Calculated properties

Y2Al25N27 (space group F222), Be on Al's site by r2SCAN, against HSE06's band edges -> defect's donor level, below the conduction-band bottom 1.90 eV, defect's acceptor level, above the valence-band top 1.82 eV, defect's deepest level, from the nearer band edge 1.82 eV
B4As3S4 (space group P-3) by r2SCAN+rVV10 -> theoretical band gap 1.53 eV
Fe4CoGeAs3 (space group Cm) by r²SCAN -> formation energy 0.01 eV per atom
NaTaTe2 (space group P63/mmc) by r²SCAN -> theoretical least direct gap 0.90 eV, theoretical band gap with spin-orbit coupling 0.42 eV
La6Sc4Ga3Al2BO24 (space group I-4) by HSE -> theoretical band gap 4.62 eV
Li2CdSiTe4 (space group I-4) by derived from HSE06+D3, and from the study of doping limits (r2SCAN, against HSE06's band edges) -> span between the two doping limits 0.68 eV
LaTaO4 (space group I41/amd) by HSE -> theoretical band gap 6.07 eV
Be3WN4 (space group Pmn21) by r²SCAN -> electronic permittivity by r2SCAN 5.86
CrTiTaO6 (space group Cmm2) by r2SCAN+U -> formation energy -3.00 eV per atom
Cu11Sb3 (space group Amm2), (001)-oriented surface by r²SCAN -> surface energy 0.76 J/m²
ScTiN2 (space group R-3m), (10-14)-oriented surface, sites: 2 by the study of adsorption in the RPA (on RPBE's orbitals and structures) -> energy of H on one atom less that at its best other site, in the RPA 0.20 eV
Ni5Pt4 (space group C2/m) by r²SCAN -> bulk modulus 222 GPa
CaZr2C2O (space group P4/nmm) by r²SCAN -> theoretical band gap 0.00 eV
RhPtP4 (space group P21/c) by r²SCAN -> formation energy -0.69 eV per atom
CsRuIrAs2 (space group I-4m2) by r²SCAN -> bulk modulus 54 GPa
ScZr3C3Br2 (space group P21/m), (001)-oriented surface by r²SCAN -> work function 4.48 eV
ErGeSe3 (space group R-3), neutral Se-site vacancy (V(Se)), Se-rich by HSE06+D3 -> formation energy 2.64 eV
PrClF2 (space group P21/m) by r²SCAN -> density 4.87 g/cm³, energy above competing phases 6 meV/atom
B17PN18 (space group P-6m2) by HSE06+D3 -> magnetic moment 0.00 μB per atom
Hf3TaSn2B6 (space group P3m1) by r²SCAN -> bulk modulus 176 GPa
Sc3S4 (space group I4/mmm), (100) surface by r²SCAN -> work function 3.71 eV
Ca3Ag8PtV16O48 (space group P4), (110)-oriented surface by r²SCAN (remark: perhaps lowered by a distortion) -> surface energy 0.96 J/m²
Hf5TiC6 (space group C2/m), (131)-oriented surface by RPBE (remark: on (131), N next to Hf, H to C) -> energy of NH3's fragments side by side in RPBE -0.14 eV
Li2Ag2Zn2GeSiO8 (space group P-4) by HSE -> formation energy -1.71 eV per atom